Computed values

Formula	Symmetry	Method	Volume [Å³ per atom]
NiGeRuO5	P-1	r²SCAN+U	10.2